* reaction HfCpCl3* → HfCpCl2* + Cl* on Hf/N-terminated HfN(100): rev-vdW-DF2 (remark: this method missed its lab check) activation energy from the adsorbed reactant 0.31 eV, apparent activation energy relative to the gas-phase reactant -3.16 eV
* reaction Rh(cyclo[CCH2CH2CHCHCH2CH2CH])(Cp)* → Rh(Cp)* + cyclo[CCH2CH2CHCHCH2CH2CH]* on Rh(100): rev-vdW-DF2 (remark: this method missed its lab check; an adsorbate's ring lies on the surface, and has nearly left its metal; the barrier may be too low, as DFT didn't follow the whole path; the barrier may be far too high, as the path may not begin at the reactant's lowest pose) activation energy from the adsorbed reactant 0.92 eV
* reaction Ru(EtCp)(dmpd)* → Ru(CH3C(CH2)CHC(CH2)CH2)(EtCp)* + H* on Ru(10-15) precovered with 1.2 (EtCp) per nm², 1.69 nm² cell, dmpd: 2,4-dimethylpentadienyl: r²SCAN+rVV10//rev-vdW-DF2 (remark: the same calculation in rev-vdW-DF2 missed its lab check on clean surfaces' barriers) activation energy from the adsorbed reactant 0.65 eV, apparent activation energy relative to the gas-phase reactant -3.62 eV
* decomposition of adsorbed BOC(CH3)(CHC(CH3)(O)) to adsorbed acetylacetonate and adsorbed atomic boron on the (111) surface of molybdenum, acac: acetylacetonate: r²SCAN+rVV10//rev-vdW-DF2 (remark: the same calculation in rev-vdW-DF2 missed its lab check) activation energy from the adsorbed reactant 0.89 eV
* the reaction CH2CF2* → CHCF2* + H* on Ir(100): rev-vdW-DF2 (remark: this method missed its lab check) activation energy from the adsorbed reactant 0.41 eV, apparent activation energy relative to the gas-phase reactant -1.25 eV
* splitting of CH3NH* into CH3* and NH* on the NiAl(100) surface with aluminum as the outermost layer: r²SCAN+rVV10//rev-vdW-DF2 (remark: the same calculation in rev-vdW-DF2 missed its lab check) activation energy from the adsorbed reactant 2.31 eV
* splitting of chemisorbed CH3N(CH2)CH2 into adsorbed CH3N(CH)CH2 and a hydrogen adatom on Al-terminated Ni2Al3(10-11): rev-vdW-DF2 (remark: this method missed its lab check) activation energy from the adsorbed reactant 1.26 eV
* SiH3CH3* → SiH2CH3* + H* on Co/Si-terminated CoSi(100) with 3.4 preadsorbed CO per nm², lateral cell area: 1.17 nm²: optB88-vdW//rev-vdW-DF2 (remark: the same calculation in rev-vdW-DF2 missed its lab check on clean surfaces' barriers) activation energy from the adsorbed reactant 0.24 eV, reverse activation energy relative to the separately adsorbed products 0.35 eV, apparent activation energy relative to the gas-phase reactant -1.09 eV
* MoO2Br2(ads) → MoOBr2(ads) + O(ads) on MoSi2(112) (tetragonal, Si termination, Br precoverage 6.5 nm⁻²), lateral cell area: 1.24 nm²: r²SCAN+rVV10//rev-vdW-DF2 (remark: the same calculation in rev-vdW-DF2 missed its lab check on clean surfaces' barriers; the surface itself rearranges; it may split as it lands; the layer has a lower arrangement that the search missed; the saddle has no imaginary mode on a rigid slab) activation energy from the adsorbed reactant 1.29 eV
* elementary step Al(N(CH3)2)3Br(ads) → Al(N(CH3)2)2Br(ads) + N(CH3)2(ads) on ZrAl3(110) (D0₂₃ structure, Al termination): rev-vdW-DF2 (remark: this method missed its lab check) activation energy from the adsorbed reactant 0.33 eV
* reaction Ti(N(CH3)2)2Cl2* → Ti(CH3NCH2)(N(CH3)2)Cl2* + H* on Si-terminated C54-TiSi2(111) precovered with 7.3 CH3 per nm², lateral cell area: 1.36 nm²: RPBE//rev-vdW-DF2 (remark: the surface itself rearranges; the layer rearranges into a lower form than its reference; an adsorbed state may be short-lived; the layer has a lower arrangement that the search missed; counts from the reactant's rearranged layer; may include a further rebuilding of the surface; the reactant is unbound in this method, so this means little) activation energy from the adsorbed reactant 2.17 eV
* AlI2* → AlI* + I* step on the (101) face of Al/Cu-terminated θ-CuAl2: RPBE//rev-vdW-DF2 activation energy from the adsorbed reactant 0.30 eV
* the reaction CH3CHCHC* → CH2CHCHC* + H* on Si-terminated HfSi(210) (axes b < c < a): RPBE//rev-vdW-DF2 activation energy from the adsorbed reactant 1.13 eV